DFT results

Zr2SnO5 [Iba2]; HSE06; magnetization M: 0.0 μB/atom
Na3SbO [Cmc2_1]; r2SCAN+rVV10; atomic volume: 21 Å³ per atom
CsGe2SiP3 [C2/m]; r2SCAN+rVV10; E_f: -0.3 eV per atom
SrRh2As2 [I4/mmm]; r2SCAN; atomic volume: 20 Å³ per atom
Tl2LaHoO6 [Pc]; r2SCAN (remark: 4f levels left out); calculated band gap: 1.5 eV
Cs2Cd2O3 [C2/m]; r2SCAN; E_hull (compound itself excluded from the hull): 12 meV/atom
HfTi2Ru3 [P-3m1]; r2SCAN; magnetization M: 0.0 μB/atom
TiW2Au [P4/nmm]; r2SCAN; E_f: -0.2 eV per atom
(10-10)-oriented YAgScGaO5 surface [P31m]; r2SCAN; ionization potential (IP): 5.0 eV
Ta2OsB2 [Pmmn]; PBEsol; calculated band gap: 0.0 eV
(001)-oriented perovskite YTiO3 surface [Pnma]; r2SCAN (remark: may be polar); surface energy: 1.6 J/m^2
SrBe4SnO7 [F-43m]; r2SCAN+rVV10; atomic volume: 9 Å³ per atom
S3O7 [P1]; r2SCAN; magnetization M: 0.0 μB/atom
(310)-oriented La2AcNi6B6C3 surface [Immm], spin-paired calculation; r2SCAN; surface energy: 1.4 J/m^2
NaMg3InTe5 [P2_13]; PBEsol; B0: 24 GPa
KBaPt3AuTl2In2 [Pm]; PBEsol; magnetization M: 0.0 μB/atom
InGaAs2 [Pmc21]; r2SCAN+rVV10; B0: 66 GPa
CoTiTaO6 [P4_2nm]; r2SCAN+U; weight fraction released as O2 in the first step: 1.4 %
Nd4Te3 [I-43d]; r2SCAN+rVV10; G-modulus: 37 GPa; elastic modulus (E): 95 GPa
(100)-oriented Ru2Ir2Si3P surface [P2_1/c]; r2SCAN; surface energy: 1.5 J/m^2
CaScAl3O7 [P-1]; HSE06; calculated Eg^dir: 6.27 eV; crystallographic density Dx: 2.86 g/cm³; E_hull (compound itself excluded from the hull): 34 meV/atom
SrLaAlGeN4 [I-4]; HSE06; magnetization M: 0.0 μB/atom
CsGe4Nb16Te16 [P4/m]; r2SCAN+rVV10; crystallographic density Dx: 6.17 g/cm³; E_hull (compound itself excluded from the hull): 3 meV/atom; cohesive energy (E_coh): 5.10 eV per atom; DOS(EF): 0.11 per eV per atom
HgZrO3 [R-3c]; r2SCAN; E_f: -2.3 eV per atom
Zr2W3Re [R-3m]; LDA; E_f: -0.2 eV per atom
Ba3Ca3Au2Si [P-62m]; r2SCAN; calculated band gap: 0.0 eV
(111)-oriented L12-ordered Cu3Ag surface; r2SCAN+rVV10; surface energy: 1.6 J/m^2
(10-17)-oriented Ga3AlTe4 surface [P3m1]; r2SCAN+rVV10 (remark: may be polar); surface energy: 0.5 J/m^2
Nd2CuGa3 [Imm2]; PBEsol; B0: 81 GPa
Hf8O15 [P1], neutral Hf vacancy defect (VHf); r2SCAN; change in net magnetic moment per vacancy: 0.00 Bohr magnetons
Cr2MoO6 [Pbcn]; r2SCAN+U; E_f: -2.1 eV per atom
BiCu2SbS4 [P2_1/m]; r2SCAN+D4; crystallographic density Dx: 5.77 g/cm³; E_hull (compound itself excluded from the hull): 22 meV/atom